With DFT-r2SCAN, we obtain for Ba₅Sb₂OSe in P4/mmm, #123 a shear modulus (Hill average) of 21.91 GPa, a Young's modulus (Hill average) of 54.81 GPa, an elastic constant C11 of 70.82 GPa, an elastic constant C12 of 19.47 GPa and an elastic constant C13 of 20.12 GPa.
With MACE-MPA-0 (machine-learned potential), we obtain for NiAuIn₃ in P2/m, #10 a shear modulus (Hill average) of 21.17 GPa, a Young's modulus (Hill average) of 57.72 GPa, a Poisson's ratio (Hill average) of 0.363, a longitudinal speed of sound in a polycrystal of 3.208 km/s, a transverse speed of sound in a polycrystal of 1.485 km/s and an elastic Debye temperature of 181.2 K.
With PET-OMAD-S (machine-learned potential), we obtain for Y₂Ga₂Ge₂N in I4/mmm, #139 a shear modulus (Hill average) of 48.66 GPa, a Young's modulus (Hill average) of 122.9 GPa, an elastic constant C11 of 137.7 GPa, an elastic constant C12 of 67.55 GPa, an elastic constant C13 of 43.46 GPa and an elastic constant C33 of 195.7 GPa.
With SevenNet-l3i5+D3(BJ) (machine-learned potential), we obtain for BaCa₂GaO₄F in I4/mcm, #140 a shear modulus (Hill average) of 59.30 GPa, a Young's modulus (Hill average) of 148.3 GPa, an elastic constant C11 of 169.7 GPa, an elastic constant C12 of 58.65 GPa, an elastic constant C13 of 54.99 GPa and an elastic constant C33 of 220.1 GPa.